Calculated properties

Ir grown on Ir(211) by thermal ALD from alternating exposures to (MeCp)Ir(cod) and H₂O (doses: 10 Pa for 2 s then 100 Pa for 10 s, with 5 s purges, cod: 1,5-cyclooctadiene) was studied in a mean-field microkinetic model on optB88-vdW//rev-vdW-DF2 (worse than guessing on published processes) (remark: this model missed its lab check; every site acts as a step edge in the model; the precursor already loosens a ligand as it lands; the model has no sink for the precursor's carbon, so any that stays limits growth; self-limited growth), where its net growth per cycle of iridium at a deposition temperature of 400 °C equals 1.5 atoms/nm².